Simulation summary

Crystal & Space group & System & Method & ΔH$_{f}$ [eV atom⁻¹] & experiment \\
\hline
Mg$_{2}$Nb$_{2}$NiO$_{8}$ & C2/c & - & r²SCAN & -2.69 & - \\
InOSc & R-3m & - & vdW-DF3-opt2 & -2.17 & - \\
ordered VW$_{2.5}$Mo$_{2.5}$ & C2/m & - & r²SCAN & -0.07 & - \\
Gd2Ru2In & P4/mbm & - & r²SCAN & -0.35 & - \\
ordered Hf$_{0.5}$Zr$_{1.5}$C & P-3m1 & - & r²SCAN & -0.70 & - \\
zinc blende boron phosphide & F-43m & non-spin-polarized & r²SCAN & -0.48 & BP (cubic, F-43m): formation enthalpy = -27.6 kcal/mol (298 K) \\
Lu16Bi15NbO48 & P1 & - & r²SCAN & -2.55 & - \\
NiSi$_{3}$Sr & I4mm & - & r²SCAN & -0.45 & - \\